Simulation summary

Ga-1212 (Sr2YCu2GaO7)
functional: r2SCAN shifted to the HSE06 gap
direct optical absorption onset E_onset at 1 μm⁻¹: 3.49 eV
calculated excess of the optical onset over the energy gap: 0.71 eV
direct optical absorption onset E_onset at 10 μm⁻¹: 3.55 eV
linear absorption coefficient (direct transitions, 589 nm): 0.00 per μm
ideal solar conversion efficiency of a 0.5 micron thick PV cell without phonon-assisted absorption: 1.0 %

Sr2PtZrO6 (Fm-3m)
functional: HSE06
calculated minimum direct band gap: 3.58 eV
calculated Eg^SOC: 3.46 eV
calculated minimum vertical band gap in the presence of SOC: 3.49 eV

La2CuAu3Al4 (P-4m2)
functional: r²SCAN
bare plasma frequency ωpl: 4.67 eV
Fermi velocity vF (rms): 5.51 ×10⁵ m/s
electrical resistivity times electron MFP: 13.4 ×10⁻¹⁶ Ω m²
minimum unscreened plasma frequency: 3.46 eV
ωp,max: 5.17 eV
product of resistivity and electron mean free path along the most favourable axis: 11.1 ×10⁻¹⁶ Ω m²

K3NaNp3Se8 (R-3m)
functional: r2SCAN+rVV10
average Bader volume per K atom: 22.1 Å3
average Bader volume per Na atom: 9.3 Å3
average Bader volume per Np atom: 20.6 Å3
average Bader volume per Se atom: 39.6 Å3

AgScCr2O8 (I-4m2)
functional: r²SCAN
pressure derivative of the band gap: -47.3 meV/GPa
calculated band gap volume deformation potential: 5.16 eV
calculated direct-gap volume deformation potential aV: 5.16 eV
bulk modulus B: 109 GPa

Na3MnCr3S8 (R-3m)
functional: r²SCAN
pressure derivative of the band gap: -11.3 meV/GPa
calculated band gap volume deformation potential: 0.61 eV
calculated direct-gap volume deformation potential aV: 1.50 eV
normalized volume derivative of the magnetic moment, (V/M)(dM/dV): 0.31
bulk modulus B: 53.9 GPa

Ca3SbP (R3c)
functional: HSE06
calculated minimum direct band gap: 2.00 eV
calculated Eg^SOC: 1.94 eV
calculated minimum vertical band gap in the presence of SOC: 1.94 eV

Sc6AsO12 (R-3)
functional: HSE06
calculated Eg (one spin channel): 5.75 eV

Zr2IrSi (Amm2)
functional: r²SCAN
Zr 4d electron count per atom (filled states): 3.0
barycentre of the filled part of the Zr 4d band referenced to the Fermi energy: -2.63 eV
Ir 5d electron count per atom (filled states): 7.9
barycentre of the filled part of the Ir 5d band referenced to the Fermi energy: -3.43 eV
Si 3p electron count per atom (filled states): 3.1
barycentre of the filled part of the Si 3p band referenced to the Fermi energy: -3.40 eV

CoPtBe2 (Fm-3m)
functional: r²SCAN
DOS at the Fermi level (SOC included): 0.22 per eV per atom
cohesive energy with SOC: 4.90 eV per atom

YCuZn3 (Cmcm)
functional: r²SCAN
real part of the dielectric function at 633 nm: -13
optical dielectric constant (imaginary part, 633 nm): 6.9

CdBeSe2 (Pmn21)
functional: r²SCAN
energy above hull (E_hull): 57 meV per atom
cohesive energy (E_coh): 3.28 eV per atom
density: 5.21 g/cc

Hf2MoIr (P4/mmm)
functional: r²SCAN
average Bader volume per Hf atom: 13.3 Å3
average Bader volume per Mo atom: 19.6 Å3
average Bader volume per Ir atom: 23.9 Å3

MgCoCrS4 (Imma)
functional: r²SCAN
splitting between the top valence band and the next same-spin band: 0.00 eV

CoZn13 (C2/m)
functional: r²SCAN
enthalpy of formation: 0.0 eV per atom

LiBH4·H2O (P21/c)
functional: r2SCAN+rVV10
m*_DOS,h: 17 m_0
effective density of states in the valence band at 300 K: 1.7e+21 per cm³
energy separation between the two highest valence bands: 0.00 eV

AgAu5 (P4/mmm)
functional: r²SCAN
average imaginary part of the interband relative permittivity (800–2500 nm): 5.5

Ag2TeF6 (P42/mnm)
functional: r²SCAN
density-of-states mass of conduction electrons: 5.2 m_0
300 K effective density of conduction-band states NC: 3e+20 per cm³
energy difference between the first and second conduction bands: 0.00 eV
hole effective mass: 2.4 m_0
m*_DOS,h: 5.6 m_0
effective density of states in the valence band at 300 K: 3.3e+20 per cm³

K3AuI (P21/m)
functional: r2SCAN+rVV10
iodine electric field gradient (Vzz): 5.62 ×10²¹ V/m²
electric field gradient asymmetry η at the iodine nucleus: 0.14
magnitude of the I quadrupole coupling constant: 93.4 MHz
highest ν_NQR(I): 27.9 MHz

Pb2InGaS5 (Cmc21)
functional: r²SCAN
magnitude of the Ga quadrupole coupling constant: 18.3 MHz
highest ν_NQR(Ga): 9.33 MHz

Fr2KGdBr6 (Fm-3m)
functional: r2SCAN+rVV10
mean atomic volume: 40 Å³/atom

Ca2Ni3N2 (Cmce)
functional: r²SCAN
enthalpy of formation: -0.6 eV per atom

BaCaPd2In2 (P-3m1)
functional: r²SCAN
In 5p electron count per atom (filled states): 2.4
barycentre of the filled part of the In 5p band referenced to the Fermi energy: -2.00 eV

Ag3Au3Al2 (P-62m)
functional: r²SCAN
bare plasma frequency ωpl: 5.65 eV
Fermi velocity vF (rms): 9.03 ×10⁵ m/s
electrical resistivity times electron MFP: 15.1 ×10⁻¹⁶ Ω m²
minimum unscreened plasma frequency: 5.30 eV
ωp,max: 6.28 eV
product of resistivity and electron mean free path along the most favourable axis: 11.3 ×10⁻¹⁶ Ω m²

FrPbBiCl6 (P312)
functional: r2SCAN+rVV10
distance between the nearest bismuth and chlorine atoms: 2.72 angstrom
distance between the nearest lead and chlorine atoms: 2.89 angstrom
distance between the nearest francium and chlorine atoms: 3.51 angstrom

SrFeRhP2 (I-4m2)
functional: r²SCAN
⟨q_Bader⟩(Sr): 1.45 e
⟨q_Bader⟩(Fe): 0.51 e
⟨q_Bader⟩(Rh): -0.38 e
⟨q_Bader⟩(P): -0.79 e

Sc2ZnGe2 (P4/mbm)
functional: r²SCAN
partial DOS of Sc 3d states at EF per eV and Sc atom: 0.58
partial DOS of Zn 3d states at EF per eV and Zn atom: 0.014
partial DOS of Ge 4s states at EF per eV and Ge atom: 0.006
partial DOS of Ge 4p states at EF per eV and Ge atom: 0.16

HgSnBi2 (I-42d)
functional: r2SCAN+rVV10
mean atomic volume: 38 Å³/atom

Rb3NaPu2Se6 (C2/m)
functional: r2SCAN+rVV10
mean atomic volume: 31 Å³/atom

Y7Al (Fm-3m)
functional: r²SCAN
mean atomic volume: 31 Å³/atom

Ho5NiSb2 (Pnma)
functional: r2SCAN+rVV10
mean atomic volume: 25 Å³/atom

Sr4Au (Pm-3m)
functional: r²SCAN
CIE L*: 88
CIELAB a*: -3
CIELAB b*: 19
CIE 1976 a,b chroma: 20